We ran DFT (r2SCAN) on an O atom (bonded to 1 In and 2 Ga; 2.71 Å from the defect) at an O vacancy holding one H (charge +1; as H on metal; the missing O was bonded to 1 In, 2 Ga and 1 Zn; nearest metals Ga at 1.9 Å, Zn at 2.1 Å, In at 2.3 Å, Ga at 2.5 Å and Ga at 2.9 Å) in InGaZnO4 with an amorphous structure (remark: not checked against measurements; a learned potential made the glass; without the cell's charged background, about 0.2 eV higher per unit of positive charge; with the core hole its sign may differ) and found that its initial-state O 1s binding-energy shift (relative to its element's mean in the defect-free film) is 0.18 eV and its initial-state O 1s binding-energy shift (relative to the same atom without the defect) is -0.06 eV.